First-principles data

PET-OMat-S (machine-learned potential) predicts that Cu₃AgZn (C2/c) has a Voigt–Reuss–Hill shear modulus of 29.12 GPa, a modulus of elasticity (Hill average) of 80.73 GPa, an isotropic Poisson ratio (VRH) of 0.386, a polycrystalline longitudinal sound velocity of 4.188 km s⁻¹, a transverse elastic wave velocity in the polycrystal of 1.803 km s⁻¹ and an elastic Debye temperature θD of 254.8 K.